As2SeS2 (space group Cc) / r²SCAN+rVV10 / mean atomic volume 26.4 A^3/atom
BiHgO2I (space group Pnma) / r²SCAN+rVV10 / calculated direct gap Eg^dir 2.09 eV
TiRh3B (space group Pm-3m) / r2SCAN / mean atomic volume 13.2 A^3/atom
CoF4 (space group I41md, #109) / r²SCAN+U / calculated band-gap energy 1.34 eV